formula, symmetry, method, result
Zr6Rh7Al16, Fm-3m, r2SCAN meta-GGA, mean Bader charge on zirconium atoms 1.22 e; mean Bader charge on rhodium atoms -4.12 e; mean Bader charge on aluminum atoms 1.35 e
RbCmS2, P6_3/mmc, r2SCAN+rVV10, mean Bader charge on rubidium atoms 0.80 e; ⟨q_Bader⟩(Cm) 1.86 e; mean Bader charge on sulfur atoms -1.33 e
C6H18B10O2, P-1, r2SCAN+rVV10, mean Bader charge on carbon atoms -0.18 e; mean Bader charge on hydrogen atoms -0.27 e; mean Bader charge on boron atoms 0.85 e; mean Bader charge on oxygen atoms -1.32 e
CsUTeO6, Imma, r2SCAN meta-GGA, mean Bader charge on cesium atoms 0.92 e; mean Bader charge on uranium atoms 2.88 e; mean Bader charge on tellurium atoms 3.50 e; mean Bader charge on oxygen atoms -1.21 e
Hf3Pd2Si4, C2/m, r2SCAN meta-GGA, mean Bader charge on hafnium atoms 1.60 e; mean Bader charge on palladium atoms -1.27 e; mean Bader charge on silicon atoms -0.57 e
Hf3CSb, Cmcm, r2SCAN meta-GGA, mean Bader charge on hafnium atoms 1.35 e; mean Bader charge on carbon atoms -2.29 e; mean Bader charge on antimony atoms -1.74 e
SrZnNi(PO4)2, P-1, r2SCAN+U, mean Bader charge on strontium atoms 1.71 e; mean Bader charge on zinc atoms 1.41 e; mean Bader charge on nickel atoms 1.39 e; mean Bader charge on phosphorus atoms 3.87 e; mean Bader charge on oxygen atoms -1.53 e
Ba2BiScO5, Cmc2_1, r2SCAN meta-GGA, mean Bader charge on barium atoms 1.54 e; mean Bader charge on bismuth atoms 1.76 e; mean Bader charge on scandium atoms 2.01 e; mean Bader charge on oxygen atoms -1.37 e
MnCrO4 (manganese chromate), C2/m, r2SCAN+U, mean Bader charge on manganese atoms 1.68 e; mean Bader charge on chromium atoms 2.21 e; mean Bader charge on oxygen atoms -0.97 e
Y3Rh2, P4/mbm, r2SCAN meta-GGA, mean Bader charge on yttrium atoms 1.37 e; mean Bader charge on rhodium atoms -2.05 e
Rh6Ir2Pt, C2/m, r2SCAN meta-GGA, mean Bader charge on rhodium atoms 0.08 e; mean Bader charge on iridium atoms -0.09 e; mean Bader charge on platinum atoms -0.33 e
Ba2Fe2Ti4O13, C2/m, r2SCAN+U, mean Bader charge on barium atoms 1.64 e; mean Bader charge on iron atoms 1.91 e; mean Bader charge on titanium atoms 2.36 e; mean Bader charge on oxygen atoms -1.27 e
FeCr2Te4, C2/m, r2SCAN meta-GGA, mean Bader charge on iron atoms 0.72 e; mean Bader charge on chromium atoms 0.99 e; mean Bader charge on tellurium atoms -0.67 e
Na6TlSb4, C2/c, r2SCAN+rVV10, mean Bader charge on sodium atoms 0.80 e; mean Bader charge on thallium atoms -0.12 e; mean Bader charge on antimony atoms -1.18 e
Rb2PuO4, I4/mmm, r2SCAN+U, mean Bader charge on rubidium atoms 0.86 e; mean Bader charge on plutonium atoms 2.67 e; mean Bader charge on oxygen atoms -1.10 e
α-cesium chloride, -, r2SCAN+rVV10, mean Bader charge on cesium atoms 0.85 e; mean Bader charge on chlorine atoms -0.85 e